HSE06 ΔSCF on r2SCAN+rVV10 geometries predicts that a surface Mg atom (bonded to 5 O, and to Cl of the adsorbate; 0.1 Å above the adsorbate-free surface's top heavy atom; one of 2 alike) beside intact adsorbed SiH2Cl2 on clean MgO(100) slab (coverage 0.71 per nm²) (remark: its lab check passed, but had no case like this; a bond of the surface opens) has a core-level Mg 2p3/2 binding-energy shift (relative to the substrate's own line) of 0.76 eV.